Computed values

formula, space group, system, theory, calculated largest gap near EF [eV], calculated occupied-unoccupied gap [eV], net spin magnetisation per cell [μ_B], largest single-site spin moment (m_max) [μ_B]
SrMoO4 (strontium molybdate), P21/c, "Mo-site vanadium, 1/4 substitution", DFT-HSE06, 3.292, 2.406, 1, 0.778